Relaxed structures from a DFT study of these cases:
- S on As's site with added H near the interface of Al2O3 on As-terminated In0.5Ga0.5As(001)
- S on As's site near the interface of Al2O3 on As-terminated In0.5Ga0.5As(001)

They can include metastable forms and reference structures, such as a clean host or a free molecule. Learned potentials proposed many of the starting structures, and made any amorphous part.

A periodic cell (Al58As55Ga24H5In24O81S, charge +1, net moment 1 μB), relaxed in r2SCAN:
248
Lattice="11.849 0 0 0 11.7451 0 -0.5169 -0.4714 31.2563" pbc="T T T"
As 0.906 0.701 0.218
As 4.124 4.687 0.217
As 7.961 2.056 0.279
As 8.101 7.718 0.257
As 10.613 4.781 0.4
H 5.232 5.702 0.451
As 0.635 6.452 0.51
As 3.443 9.312 0.638
As 9.584 9.672 0.648
In 5.769 8.687 1.548
In 11.775 2.71 1.561
Ga 2.618 11.424 1.6
In 5.696 2.894 1.681
Ga 8.504 11.712 1.748
Ga 8.974 5.894 1.849
Ga 2.591 5.672 1.905
In 11.665 8.564 1.884
As 4.075 1.26 2.999
As 10.063 1.339 3.11
As 7.354 4.374 3.105
As 4.156 7.151 3.171
As 7.228 10.132 3.203
As 1.388 4.067 3.291
As 1.365 10.087 3.297
As 10.103 7.237 3.505
Ga 8.657 2.782 4.552
In 5.621 11.618 4.619
Ga 2.816 2.672 4.657
In 5.675 5.67 4.674
Ga 2.778 8.591 4.656
Ga 8.617 8.699 4.746
In 11.556 11.566 4.657
In 11.684 5.593 4.756
As 1.393 1.239 6.107
As 7.291 1.31 6.057
As 4.13 4.153 6.145
As 9.986 4.172 6.131
As 1.422 7.134 6.142
As 7.249 7.178 6.139
As 4.092 10.105 6.12
As 10.006 10.121 6.182
In 5.727 2.717 7.609
In 11.637 2.718 7.555
Ga 2.751 5.647 7.568
Ga 8.632 5.69 7.553
In 11.635 8.6 7.584
In 5.681 8.656 7.608
Ga 2.727 11.53 7.595
Ga 8.632 11.594 7.561
As 10.031 1.256 9.021
As 1.357 4.213 9.03
As 4.093 7.128 9.026
As 10.004 7.129 9.033
As 4.108 1.25 9.063
As 7.288 4.239 9.059
As 1.374 10.069 9.071
As 7.293 10.13 9.057
Ga 8.677 2.736 10.431
Ga 2.727 2.744 10.464
In 11.566 5.635 10.5
In 5.655 5.686 10.523
Ga 2.737 8.563 10.493
Ga 8.656 8.626 10.477
In 11.62 11.55 10.513
In 5.717 11.568 10.564
As 1.359 1.328 11.944
As 1.329 7.095 11.943
As 4.144 10.002 11.945
As 7.349 1.353 11.979
As 10.03 4.08 11.982
As 4.051 4.204 11.987
As 7.25 7.18 11.969
As 10.013 10.077 11.967
Ga 8.551 5.555 13.245
Ga 2.777 -0.191 13.256
Ga 8.762 -0.088 13.411
In 5.709 2.782 13.426
Ga 2.612 5.605 13.441
In -0.184 8.646 13.389
In -0.199 2.695 13.57
In 5.699 8.606 13.556
As 10.145 6.797 14.637
As 4.124 1.212 14.765
As 1.388 10.218 14.759
As 7.323 10.294 14.835
S 7.178 4.405 14.866
As 3.934 7.103 14.854
As 10.071 1.238 15.053
As 1.348 4.179 15.105
H 9.069 7.553 15.459
Ga 2.812 8.853 16.215
In 5.583 -0.186 16.42
Ga 2.768 2.497 16.371
Ga 8.762 2.985 16.402
In -0.114 -0.238 16.534
In 5.41 5.724 16.489
Ga 8.545 9.063 16.533
In 11.552 5.666 16.576
As 0.703 7.955 17.434
As 6.488 7.963 17.549
H 8.423 0.411 17.691
As 2.092 0.54 17.727
As 7.288 1.425 17.747
As 4.572 3.536 17.668
As 4.564 9.588 17.841
As 10.624 9.479 17.907
As 10.006 4.558 18.373
H 1 7.675 18.894
Al 3.069 3.997 19.416
O 9.665 -0.185 19.727
O 1.468 4.71 19.769
O 0.033 2.024 19.949
Al -0.116 3.82 19.923
O 6.935 5.953 19.863
Al 6.945 7.891 19.946
Al 1.594 1.091 20.025
Al 8.7 5.787 20.038
Al 7.476 1.799 20.195
O 6.976 9.681 20.16
O 4.588 0.365 20.32
O 2.815 2.483 20.446
O 8.793 7.571 20.431
Al 10.436 1.123 20.499
O 9.145 2.387 20.544
O 3.876 5.199 20.547
Al 8.391 10.723 20.503
O 6.085 2.816 20.731
Al 5.71 10.881 20.705
Al 4.494 1.965 20.809
Al 5.518 5.796 20.897
O 7.2 0.219 20.983
Al 2.182 5.873 21.053
O 5.487 7.568 21.108
O 1.178 -0.072 21.254
O 2.675 7.555 21.411
O 0.426 6.421 21.612
O 11.21 3.864 21.665
O 8.787 5.013 21.658
Al 9.88 8.304 21.693
O -0.262 8.938 21.831
O 9.173 9.937 21.88
Al 4.17 8.366 22.034
Al 9.354 3.364 22.055
O 4.792 10.077 22.053
O 10.539 0.819 22.284
O 6.261 5.17 22.426
Al 1.119 7.897 22.385
Al 0.701 10.453 22.356
O 4.377 2.709 22.507
Al 6.178 3.369 22.481
O 2.039 4.832 22.539
O 7.805 2.613 22.669
Al 0.224 5.043 22.67
Al 2.763 3.32 22.948
Al 7.948 5.946 22.964
O 9.326 7.212 23.011
O 1.986 9.443 23.021
Al 9.777 10.932 23.21
Al 11.444 1.931 23.351
O 1.287 2.492 23.38
Al 4.826 11.019 23.615
O 5.916 0.8 23.737
O 10.106 3.049 23.725
O 4.133 7.753 23.734
O 11.449 10.771 23.801
O 8.508 0.077 24.02
Al 7.502 1.527 24.03
O 1.254 7.358 24.095
O 3.568 0.553 24.161
O 7.121 7.131 24.227
O 6.11 3.192 24.328
O 8.32 4.902 24.431
O -0.372 5.213 24.355
O 6.177 10.073 24.401
Al 4.675 1.962 24.495
O 9.102 9.492 24.539
Al 8.845 7.773 24.641
Al 2.613 8.614 24.573
O 3.28 3.343 24.706
Al 5.431 7.229 24.801
Al 9.975 4.351 24.947
O 3.804 10 24.869
O -0.023 1.418 25.023
Al 7.767 10.499 24.985
Al 6.695 4.642 25.15
Al 1.52 2.388 25.288
O 5.151 5.529 25.306
Al 0.83 6.165 25.341
Al -0.115 -0.275 25.398
Al 3.049 -0.28 25.706
O 7.919 1.693 25.828
Al 3.645 4.67 25.88
O 1.379 10.752 25.927
O 2.479 5.918 25.96
O 9.606 6.996 25.965
Al 5.368 9.884 26.019
O 2.485 1.311 26.332
O 4.979 1.97 26.305
O 0.988 3.675 26.307
O 5.366 8.128 26.335
O 2.268 8.455 26.331
O 10.339 0.056 26.493
O 9.877 3.489 26.485
Al 9.559 1.694 26.616
O 7.16 10.288 26.619
Al 6.589 2.332 26.816
O 6.826 4.097 26.79
O 0.315 6.748 26.936
O 4.443 11.124 26.912
Al 10.593 7.583 27.273
O 11.171 9.276 27.278
Al 1.164 9.571 27.347
O 3.553 3.874 27.494
Al 2.168 7.001 27.501
Al 3.531 2.052 27.582
Al 1.124 3.666 28.035
Al 10.664 10.851 28.008
Al 5.234 7.638 28.065
Al 9.717 3.718 28.345
O 3.864 6.538 28.257
Al 7.737 10.027 28.28
O 9.413 1.938 28.392
Al 6.778 4.86 28.38
O 6.616 6.597 28.431
O 8.452 8.466 28.366
O 0.512 11.15 28.369
O 6.936 2.036 28.479
O 1.891 2.148 28.669
O -0.473 4.119 28.727
O 1.708 5.319 28.724
O 1.797 8.464 28.671
Al 4.786 11.226 28.68
O 8.487 4.929 28.779
O 4.73 9.169 28.811
O 9.091 11.121 28.752
O 4.492 1.348 28.934
O 10.364 6.772 28.857
Al 3.647 4.911 29.014
O 6.584 11.173 29.036
Al 8.463 6.865 29.108
Al 8.037 0.809 29.242
O 3.011 11.053 29.224
O 5.456 4.116 29.264
Al 1.583 0.466 29.376
Al -0.058 5.758 29.356
Al 3.081 9.286 29.603
Al 5.697 2.369 29.744
H 9.498 9.408 30.478

A periodic cell (Al58As55Ga24H5In24O81S), relaxed in r2SCAN:
248
Lattice="11.849 0 0 0 11.7451 0 -0.5169 -0.4714 31.2563" pbc="T T T"
As 0.948 0.722 0.233
As 7.953 2.067 0.235
As 4.143 4.694 0.197
As 8.133 7.723 0.265
As 10.657 4.806 0.402
H 5.251 5.717 0.395
As 0.676 6.477 0.496
As 3.49 9.336 0.629
As 9.62 9.683 0.645
In 11.818 2.736 1.577
In 5.81 8.703 1.564
Ga 2.669 11.446 1.609
Ga 8.539 -0.013 1.75
In 5.739 2.922 1.686
Ga 2.636 5.691 1.905
Ga 9.023 5.911 1.867
In 11.711 8.587 1.891
As 4.131 1.278 3.019
As 10.104 1.358 3.122
As 7.407 4.389 3.126
As 4.204 7.165 3.187
As 7.28 10.145 3.222
As 1.44 4.09 3.309
As 1.418 10.106 3.312
As 10.163 7.254 3.52
Ga 8.713 2.798 4.594
Ga 2.875 2.693 4.684
In 5.735 5.693 4.703
Ga 2.833 8.612 4.688
In 5.683 11.639 4.652
In 11.609 11.588 4.683
In 11.746 5.618 4.794
Ga 8.684 8.714 4.78
As 1.455 1.256 6.138
As 7.357 1.319 6.101
As 4.204 4.162 6.177
As 10.056 4.19 6.175
As 1.489 7.151 6.186
As 7.323 7.186 6.174
As 4.158 10.121 6.157
As 10.075 10.135 6.222
In 11.714 2.737 7.613
Ga 2.835 5.663 7.615
Ga 8.701 5.699 7.622
In 11.707 8.618 7.647
In 5.77 8.679 7.648
Ga 2.79 11.549 7.645
Ga 8.702 11.603 7.624
In 5.798 2.729 7.667
As 4.187 1.253 9.124
As 10.104 1.274 9.076
As 1.454 4.224 9.083
As 7.373 4.223 9.132
As 4.205 7.132 9.06
As 10.063 7.16 9.099
As 1.453 10.085 9.133
As 7.368 10.139 9.128
Ga 8.76 2.722 10.55
Ga 2.826 2.758 10.547
In 11.643 5.649 10.542
Ga 2.867 8.581 10.533
In 5.759 5.699 10.592
Ga 8.723 8.647 10.599
In -0.173 11.56 10.582
In 5.788 11.57 10.656
As 1.446 7.112 11.921
As 1.441 1.327 11.996
As 10.123 4.112 12.047
As 7.434 1.311 12.105
As 4.184 4.208 12.076
As 7.352 7.146 12.074
As 4.261 9.975 12.051
As 10.076 10.125 12.077
Ga 2.875 -0.183 13.311
Ga 8.758 5.622 13.422
In -0.059 8.638 13.385
Ga 2.684 5.629 13.456
In -0.129 2.7 13.612
In 5.862 2.807 13.564
Ga 8.724 -0.186 13.652
In 5.843 8.575 13.709
As 10.227 7.039 14.723
As 4.243 1.191 14.822
As 1.402 10.291 14.781
As 3.95 7.115 14.897
S 7.413 4.373 15.037
As 1.447 4.172 15.11
As 10.125 1.31 15.173
As 7.513 10.026 15.18
Ga 2.765 8.876 16.222
Ga 2.813 2.476 16.369
Ga 9.118 8.428 16.402
Ga 8.718 2.939 16.461
In -0.233 5.705 16.469
In 5.601 11.401 16.489
In -0.083 -0.25 16.653
In 5.03 5.894 16.934
H 8.445 7.279 17.25
As 0.825 7.895 17.502
As 6.103 8.122 17.601
H 8.416 0.419 17.735
As 7.271 1.416 17.745
As 2.103 0.618 17.781
As 4.547 3.481 17.758
As 10.795 9.413 17.973
As 4.263 9.707 18.015
As 9.973 4.527 18.206
H 1.297 7.642 18.92
Al 2.98 3.963 19.434
O 9.583 -0.223 19.711
O 1.381 4.683 19.728
Al -0.192 3.76 19.836
O 6.844 5.94 19.793
Al 8.599 5.774 19.924
Al 6.825 7.899 19.876
O -0.023 1.977 19.959
Al 1.56 1.084 20.077
Al 7.443 1.795 20.174
O 6.892 9.675 20.176
O 4.496 0.406 20.329
O 8.729 7.543 20.361
Al 10.376 1.068 20.481
O 9.118 2.363 20.503
O 3.799 5.193 20.53
Al 8.301 10.708 20.496
Al 5.6 10.878 20.645
O 2.723 2.531 20.653
O 6.076 2.843 20.701
Al 4.48 2.013 20.776
O 7.112 0.221 20.94
Al 5.452 5.787 20.862
Al 2.107 5.875 21.018
O 5.438 7.545 21.13
O 1.137 -0.089 21.28
O 2.615 7.547 21.403
O 11.122 3.907 21.559
O 8.719 5.003 21.558
O 0.367 6.424 21.577
Al 9.817 8.283 21.621
O -0.328 8.926 21.835
O 9.102 9.907 21.858
Al 9.32 3.37 21.987
Al 4.115 8.357 22.014
O 4.712 10.076 22.022
O 10.484 0.756 22.26
O 6.223 5.165 22.389
Al 1.059 7.883 22.378
Al 0.638 10.431 22.358
O 4.395 2.702 22.499
Al 6.166 3.37 22.455
O 1.966 4.795 22.48
O 7.783 2.593 22.631
Al 0.164 5.022 22.606
Al 2.69 3.234 22.742
Al 7.907 5.935 22.888
O 9.266 7.199 22.957
O 1.92 9.425 23.024
Al 9.721 10.873 23.201
Al 11.393 1.861 23.322
O 1.22 2.447 23.299
O 10.09 3.029 23.647
Al 4.779 11.011 23.58
O 5.878 0.783 23.728
O 4.079 7.748 23.718
O 11.396 10.755 23.809
O 8.461 0.051 23.999
Al 7.464 1.51 23.995
O 3.522 0.547 24.114
O 1.214 7.325 24.079
O 7.077 7.085 24.217
O 6.104 3.186 24.303
O 11.432 5.195 24.298
Al 4.625 1.975 24.425
O 8.305 4.886 24.355
O 6.122 10.045 24.367
O 9.045 9.464 24.509
O 3.203 3.325 24.609
Al 8.801 7.741 24.602
Al 2.565 8.594 24.555
Al 5.38 7.21 24.771
O 3.753 9.996 24.846
Al 9.945 4.318 24.878
O -0.057 1.421 25.007
Al 7.708 10.475 24.954
Al 6.675 4.662 25.093
Al 1.506 2.41 25.203
O 5.105 5.505 25.258
Al 0.805 6.103 25.307
Al -0.146 -0.271 25.39
Al 3.007 -0.272 25.666
O 7.888 1.687 25.792
Al 3.594 4.637 25.799
O 2.465 5.919 25.927
O 9.565 6.993 25.941
O 1.343 10.759 25.928
Al 5.31 9.871 25.986
O 0.962 3.704 26.232
O 2.443 1.325 26.278
O 4.932 1.997 26.251
O 5.321 8.112 26.305
O 2.226 8.455 26.315
O 9.849 3.476 26.427
O 10.303 0.045 26.474
Al 9.523 1.681 26.579
O 7.107 10.27 26.591
O 6.819 4.116 26.739
Al 6.55 2.352 26.752
O 0.29 6.72 26.895
O 4.407 11.136 26.873
Al 10.581 7.56 27.233
O 11.14 9.26 27.261
Al 1.132 9.569 27.337
O 3.5 3.872 27.441
Al 3.493 2.052 27.529
Al 2.139 6.995 27.465
Al 1.097 3.67 27.97
Al 5.205 7.631 28.037
Al 10.619 10.833 27.985
O 3.832 6.539 28.237
Al 9.687 3.72 28.283
Al 6.755 4.862 28.337
Al 7.686 10.029 28.256
O 9.374 1.944 28.351
O 6.893 2.039 28.419
O 6.588 6.597 28.419
O 8.403 8.475 28.373
O 0.459 11.143 28.37
O 1.845 2.144 28.615
Al 4.746 11.234 28.639
O 11.346 4.115 28.672
O 1.679 5.306 28.693
O 1.769 8.457 28.656
O 9.045 11.124 28.72
O 8.463 4.923 28.753
O 10.341 6.768 28.829
O 4.702 9.171 28.77
O 4.448 1.353 28.893
Al 3.614 4.904 28.967
O 6.54 11.187 29.004
Al 8.44 6.869 29.095
Al 7.996 0.819 29.194
O 5.42 4.112 29.202
O 2.973 11.046 29.182
Al 1.549 0.469 29.347
Al -0.088 5.74 29.343
Al 3.061 9.282 29.578
Al 5.664 2.37 29.696
H 9.528 9.414 30.471

A periodic cell (Al58As55Ga24H5In24O81S, charge +1, net moment 1 μB), relaxed in r2SCAN:
248
Lattice="11.849 0 0 0 11.7451 0 -0.5169 -0.4714 31.2563" pbc="T T T"
As 0.909 0.692 0.226
As 4.128 4.678 0.226
As 7.965 2.047 0.289
As 8.106 7.711 0.265
As 10.616 4.774 0.409
H 5.235 5.694 0.46
As 0.639 6.444 0.519
As 3.448 9.305 0.649
As 9.589 9.665 0.654
In 11.781 2.703 1.569
In 5.775 8.681 1.557
Ga 2.624 11.419 1.609
In 5.702 2.886 1.691
Ga 8.512 11.704 1.758
Ga 2.596 5.664 1.914
Ga 8.979 5.889 1.858
In 11.67 8.558 1.892
As 4.081 1.253 3.009
As 10.07 1.333 3.117
As 7.359 4.369 3.112
As 4.161 7.143 3.177
As 7.236 10.125 3.211
As 1.393 4.059 3.3
As 1.37 10.081 3.304
As 10.109 7.233 3.514
Ga 8.663 2.777 4.558
In 5.629 11.611 4.628
Ga 2.823 2.666 4.668
In 5.679 5.663 4.681
Ga 2.783 8.585 4.661
In 11.562 11.56 4.664
In 11.688 5.586 4.765
Ga 8.626 8.696 4.759
As 1.398 1.232 6.115
As 7.3 1.306 6.061
As 9.991 4.163 6.139
As 1.427 7.129 6.146
As 7.255 7.169 6.144
As 4.097 10.098 6.124
As 4.136 4.147 6.155
As 10.013 10.121 6.195
In 5.736 2.709 7.615
In 11.641 2.709 7.565
Ga 2.752 5.641 7.574
Ga 8.634 5.679 7.561
In 5.689 8.649 7.609
In 11.643 8.594 7.59
Ga 2.732 11.523 7.6
Ga 8.642 11.601 7.575
As 10.037 1.263 9.049
As 1.357 4.208 9.036
As 4.104 7.116 9.024
As 10.003 7.126 9.03
As 4.111 1.244 9.065
As 7.298 4.22 9.073
As 1.381 10.063 9.078
As 7.295 10.132 9.053
Ga 2.729 2.737 10.466
Ga 8.69 2.743 10.478
In 11.546 5.62 10.501
In 5.655 5.663 10.522
Ga 2.753 8.555 10.488
Ga 8.658 8.631 10.469
In 11.628 11.543 10.526
In 5.722 11.566 10.564
As 1.341 7.07 11.906
As 7.25 7.173 11.941
As 4.156 9.997 11.945
As 1.366 1.329 11.951
As 7.349 1.335 12.003
As 10.011 4.119 12.036
As 4.061 4.18 11.996
As 10.025 10.055 11.966
Ga 2.789 -0.197 13.252
Ga 8.561 5.643 13.314
Ga 8.756 -0.129 13.42
Ga 2.593 5.579 13.42
In -0.192 8.561 13.367
In 5.717 2.769 13.456
In 5.726 8.593 13.531
In -0.204 2.697 13.569
As 1.35 10.212 14.696
As 4.166 1.154 14.788
As 10.024 6.95 14.765
As 3.902 7.115 14.801
S 7.157 4.424 14.897
As 7.393 10.178 14.901
As 10.059 1.234 15.047
As 1.352 4.158 15.114
Ga 9.196 8.873 15.945
Ga 2.738 8.851 16.157
Ga 2.77 2.44 16.366
Ga 8.763 2.995 16.404
In 5.246 5.627 16.429
In -0.093 -0.225 16.501
In 11.52 5.681 16.526
In 5.645 11.492 16.462
H 7.08 8.398 16.764
As 0.727 7.931 17.426
H 8.467 0.423 17.715
As 2.087 0.507 17.737
As 4.553 3.472 17.68
As 6.028 7.853 17.724
As 7.314 1.414 17.758
As 10.651 9.446 17.807
As 4.331 9.664 17.868
As 10.015 4.565 18.372
H 1.072 7.716 18.885
Al 3.066 3.987 19.422
O 9.694 -0.206 19.739
O 1.471 4.704 19.778
Al -0.116 3.815 19.925
O 6.946 5.96 19.883
Al 1.594 1.082 20.03
O 0.039 2.02 19.954
Al 8.711 5.782 20.045
Al 6.949 7.892 19.995
Al 7.485 1.795 20.205
O 6.978 9.682 20.151
O 4.606 0.361 20.33
O 8.796 7.576 20.432
Al 10.446 1.113 20.507
O 2.817 2.471 20.45
O 3.883 5.195 20.544
Al 8.406 10.717 20.498
O 9.155 2.377 20.553
O 6.092 2.811 20.739
Al 5.728 10.887 20.734
Al 4.498 1.961 20.815
Al 5.523 5.788 20.912
O 7.22 0.213 20.996
Al 2.186 5.867 21.059
O 5.495 7.561 21.144
O 1.183 -0.076 21.265
O 2.681 7.547 21.421
O 0.432 6.414 21.622
O 11.214 3.859 21.67
O 8.793 5.008 21.666
Al 9.883 8.299 21.705
O -0.259 8.931 21.837
O 9.171 9.929 21.887
Al 9.362 3.357 22.062
Al 4.169 8.364 22.054
O 4.802 10.073 22.068
O 10.546 0.811 22.294
O 6.265 5.158 22.437
Al 1.123 7.89 22.394
Al 0.705 10.447 22.364
O 4.381 2.705 22.513
Al 6.182 3.359 22.49
O 2.048 4.826 22.545
O 7.811 2.606 22.677
Al 0.231 5.033 22.678
Al 2.768 3.315 22.959
Al 7.951 5.935 22.975
O 9.325 7.206 23.017
O 1.993 9.436 23.026
Al 9.778 10.924 23.216
Al 11.45 1.923 23.361
O 1.29 2.491 23.39
Al 4.83 11.014 23.631
O 5.92 0.794 23.743
O 10.112 3.042 23.732
O 4.133 7.746 23.75
O 11.451 10.758 23.809
O 8.513 0.071 24.03
Al 7.506 1.521 24.039
O 1.255 7.356 24.105
O 3.572 0.547 24.173
O 7.123 7.122 24.237
O 6.116 3.183 24.338
O 8.325 4.893 24.441
O -0.366 5.207 24.362
O 6.181 10.069 24.414
Al 4.679 1.955 24.507
O 9.104 9.484 24.545
Al 2.614 8.609 24.586
O 3.286 3.335 24.716
Al 8.846 7.765 24.65
Al 5.433 7.219 24.814
O 3.808 9.994 24.879
O -0.015 1.406 25.029
Al 9.981 4.342 24.957
Al 7.772 10.494 24.996
Al 6.699 4.633 25.161
Al 1.524 2.379 25.298
O 5.154 5.519 25.317
Al 0.832 6.162 25.35
Al -0.113 -0.286 25.406
Al 3.053 -0.287 25.718
O 7.922 1.685 25.839
Al 3.647 4.662 25.891
O 1.383 10.742 25.934
O 2.48 5.91 25.968
O 9.611 6.989 25.971
Al 5.373 9.876 26.031
O 2.489 1.303 26.343
O 4.983 1.963 26.315
O 0.991 3.665 26.316
O 5.371 8.12 26.346
O 2.272 8.447 26.343
O 10.343 0.048 26.501
O 9.881 3.48 26.494
Al 9.561 1.685 26.627
O 7.165 10.278 26.63
Al 6.593 2.324 26.828
O 6.83 4.088 26.801
O 0.317 6.743 26.945
O 4.448 11.117 26.922
Al 10.593 7.578 27.284
O 11.174 9.269 27.287
Al 1.167 9.563 27.358
O 3.556 3.866 27.505
Al 2.17 6.993 27.512
Al 3.534 2.044 27.594
Al 1.127 3.658 28.045
Al 10.668 10.844 28.017
Al 5.237 7.629 28.076
O 3.867 6.529 28.266
Al 7.743 10.016 28.291
O 9.416 1.929 28.402
Al 9.721 3.709 28.356
Al 6.782 4.853 28.391
O 6.62 6.59 28.442
O 8.462 8.456 28.37
O 0.516 11.143 28.377
O 6.94 2.026 28.49
O 1.895 2.14 28.679
O -0.469 4.11 28.737
O 1.711 5.312 28.732
O 1.799 8.456 28.682
Al 4.789 11.217 28.691
O 8.491 4.921 28.788
O 4.732 9.161 28.82
O 9.095 11.113 28.762
O 4.496 1.339 28.945
O 10.368 6.763 28.867
Al 3.649 4.903 29.025
O 6.589 11.163 29.046
Al 8.468 6.857 29.119
O 3.014 11.044 29.232
Al 8.04 0.799 29.253
O 5.46 4.107 29.273
Al 1.586 0.458 29.386
Al -0.055 5.749 29.367
Al 3.084 9.278 29.614
Al 5.701 2.362 29.757
H 9.504 9.399 30.484

A periodic cell (Al58As55Ga24H5In24O81S), relaxed in r2SCAN:
248
Lattice="11.849 0 0 0 11.7451 0 -0.5169 -0.4714 31.2563" pbc="T T T"
As 0.881 0.661 0.208
As 4.12 4.657 0.232
As 8.094 7.708 0.243
As 7.976 2.033 0.285
As 10.597 4.742 0.402
H 5.227 5.667 0.487
As 0.62 6.416 0.527
As 3.417 9.272 0.645
As 9.582 9.652 0.64
In 11.76 2.669 1.561
In 5.749 8.661 1.551
Ga 2.595 11.39 1.599
In 5.688 2.849 1.679
Ga 8.5 11.684 1.746
Ga 8.956 5.865 1.838
Ga 2.578 5.633 1.912
In 11.649 8.531 1.89
As 4.059 1.221 2.993
As 10.054 1.301 3.111
As 7.337 4.342 3.094
As 4.142 7.114 3.169
As 7.221 10.101 3.195
As 1.373 4.025 3.289
As 1.347 10.054 3.297
As 10.08 7.203 3.499
Ga 8.639 2.746 4.54
Ga 2.761 8.554 4.649
In 5.607 11.579 4.616
Ga 2.8 2.631 4.659
In 5.655 5.627 4.672
In 11.539 11.526 4.663
In 11.662 5.552 4.751
Ga 8.599 8.663 4.751
As 7.277 1.279 6.04
As 1.377 1.198 6.104
As 4.112 4.111 6.142
As 9.966 4.123 6.116
As 1.403 7.096 6.124
As 7.23 7.133 6.13
As 4.076 10.063 6.105
As 9.989 10.085 6.184
Ga 8.608 5.631 7.543
In 5.712 2.672 7.607
In 11.61 2.67 7.553
Ga 2.721 5.606 7.561
In 5.659 8.61 7.598
In 11.62 8.554 7.581
Ga 2.713 11.485 7.588
Ga 8.618 11.573 7.559
As 4.089 1.205 9.046
As 10.013 1.224 9.038
As 1.318 4.176 9.012
As 4.075 7.077 9.007
As 9.984 7.066 8.996
As 7.268 10.103 9.019
As 7.27 4.184 9.06
As 1.362 10.024 9.057
Ga 2.694 2.702 10.437
Ga 8.633 8.581 10.41
Ga 8.662 2.706 10.475
In 5.621 5.625 10.518
In 11.512 5.572 10.507
Ga 2.728 8.517 10.481
In 11.614 11.502 10.518
In 5.705 11.531 10.553
As 1.353 1.293 11.929
As 1.319 7.025 11.893
As 7.215 7.171 11.891
As 4.136 9.964 11.925
As 10.013 9.966 11.899
As 7.335 1.281 11.99
As 4.015 4.133 11.963
As 9.975 4.078 12.038
Ga 2.784 11.521 13.246
Ga 8.5 5.633 13.272
In 5.671 2.721 13.421
Ga 2.563 5.531 13.421
In -0.211 8.516 13.363
Ga 8.774 11.519 13.363
In 5.7 8.565 13.529
In 11.598 2.606 13.571
S 6.995 4.489 14.745
As 9.982 6.909 14.741
As 1.349 10.17 14.673
As 4.164 1.11 14.799
As 3.858 7.103 14.789
As 7.368 10.15 14.881
As 10.01 1.109 14.984
As 1.304 4.107 15.094
Ga 9.173 8.845 15.912
Ga 8.942 3.236 16.196
Ga 2.722 8.838 16.166
Ga 2.749 2.416 16.353
In 5.223 5.632 16.399
In -0.117 11.482 16.441
In 5.716 -0.216 16.516
In 11.437 5.608 16.518
H 7.087 8.376 16.785
As 0.699 7.883 17.384
As 2.054 0.483 17.716
H 8.549 0.539 17.668
As 7.398 1.536 17.666
As 4.54 3.475 17.651
As 6.025 7.842 17.744
As 10.633 9.416 17.767
As 4.337 9.666 17.858
As 10.061 4.632 18.521
H 1.037 7.669 18.845
Al 3.101 4.016 19.42
O 9.747 -0.154 19.792
O 1.528 4.748 19.82
O 0.065 2.103 19.927
O 7.018 5.996 19.931
Al 1.592 1.114 20
Al -0.067 3.903 19.998
Al 6.978 7.914 20.017
Al 7.483 1.842 20.115
Al 8.794 5.854 20.126
O 7.003 9.708 20.155
O 4.609 0.377 20.344
Al 10.444 1.252 20.438
O 2.838 2.486 20.417
O 3.933 5.216 20.55
O 8.804 7.654 20.528
Al 8.425 10.753 20.477
O 9.125 2.462 20.557
O 6.106 2.829 20.747
Al 5.749 10.916 20.722
Al 4.508 1.982 20.812
Al 5.573 5.797 20.92
O 7.24 0.259 20.95
Al 2.244 5.897 21.08
O 1.143 -0.033 21.244
O 5.529 7.572 21.169
O 2.707 7.586 21.427
O 0.472 6.421 21.643
O 8.839 5.036 21.733
O 11.316 3.799 21.794
Al 9.861 8.378 21.821
O -0.257 8.945 21.854
O 9.182 10.039 21.942
Al 9.346 3.372 22.129
Al 4.204 8.384 22.058
O 4.832 10.093 22.067
O 10.533 1.051 22.267
Al 0.716 10.469 22.338
Al 1.137 7.917 22.39
O 4.399 2.715 22.517
Al 6.202 3.348 22.508
O 6.282 5.153 22.45
O 2.123 4.888 22.59
O 7.824 2.591 22.729
Al 0.298 5.071 22.731
Al 2.831 3.375 23.008
Al 7.936 5.947 22.999
O 1.996 9.477 23.022
Al 9.849 11.277 23.008
O 9.302 7.235 23.09
Al -0.371 2.166 23.332
O 1.356 2.557 23.423
Al 4.862 11.024 23.634
O 11.41 10.854 23.718
O 5.945 0.797 23.768
O 10.092 3.173 23.821
O 4.137 7.769 23.757
O 8.552 0.026 24.053
Al 7.536 1.492 24.074
O 1.277 7.401 24.109
O 3.595 0.561 24.181
O 7.096 7.095 24.295
O 6.102 3.2 24.358
O -0.302 5.247 24.398
O 6.207 10.061 24.413
Al 4.701 1.96 24.533
O 8.289 4.922 24.467
Al 2.625 8.647 24.578
O 3.33 3.349 24.756
Al 5.412 7.234 24.845
Al 8.827 7.643 24.772
O 9.1 9.311 24.898
O 3.826 10.014 24.874
O -0.024 1.471 24.975
Al 7.824 10.415 25.011
Al 9.97 4.526 25.059
Al 6.676 4.653 25.175
Al -0.125 -0.228 25.33
Al 1.536 2.39 25.311
O 5.136 5.538 25.356
Al 0.865 6.221 25.364
Al 3.048 -0.281 25.709
O 7.954 1.703 25.846
Al 3.649 4.67 25.932
O 1.353 10.752 25.873
O 2.494 5.93 25.993
O 9.684 6.704 25.979
Al 5.387 9.906 26.034
O 5.001 1.946 26.339
O 2.284 8.47 26.337
O 2.491 1.301 26.353
O 1.023 3.659 26.353
O 5.362 8.148 26.369
O 10.383 0.095 26.487
O 9.887 3.539 26.539
Al 9.601 1.738 26.619
O 7.125 10.346 26.642
Al 6.614 2.328 26.83
O 6.82 4.095 26.815
O 4.42 11.109 26.941
O 0.343 6.765 26.968
Al 10.585 7.543 27.281
O 11.167 9.244 27.27
Al 1.155 9.567 27.328
O 3.572 3.86 27.536
Al 2.185 7.016 27.526
Al 3.548 2.032 27.607
Al 10.679 10.84 27.967
Al 1.14 3.648 28.076
Al 5.235 7.642 28.091
O 3.871 6.536 28.287
O 8.49 8.429 28.279
Al 7.758 10.007 28.26
O 0.533 11.125 28.35
O 9.435 1.933 28.406
Al 9.729 3.719 28.391
Al 6.781 4.86 28.402
O 6.618 6.599 28.443
O 6.957 2.017 28.491
O 1.907 2.125 28.698
O 1.803 8.473 28.672
O 9.112 11.098 28.729
Al 4.802 11.208 28.705
O -0.453 4.107 28.769
O 8.488 4.931 28.806
O 1.723 5.308 28.757
O 4.733 9.166 28.85
O 10.377 6.756 28.879
O 4.514 1.332 28.958
Al 3.653 4.905 29.047
Al 8.474 6.856 29.112
O 6.608 11.14 29.065
Al 8.062 0.785 29.24
O 5.475 4.107 29.298
O 3.024 11.052 29.265
Al 1.584 0.442 29.385
Al -0.037 5.751 29.375
Al 3.076 9.285 29.622
Al 5.722 2.356 29.757
H 9.501 9.394 30.472
